DFT results

Within rev-vdW-DF2//r²SCAN+rVV10, the reaction CCTBA → Co2(CO)6* + C6H10* (CCTBA = dicobalt hexacarbonyl tert-butylacetylene) at a full inhibitor layer of butanethiol (bound by BuSH → C4H9S* + ½ H2; 5.6 per nm²) on bare TiN(100) (1.78 nm² cell) (remark: not checked against measurements; a structure isn't fully relaxed; a surface atom is drawn up, over an unknown barrier; from a constrained structure, not a true saddle; its electronic state is in doubt; the reference layer relaxed to a lower form) is found to have an energy of the transition state with respect to the separated reactants of 6.46 eV and an activation barrier relative to the adsorbed state of 6.97 eV.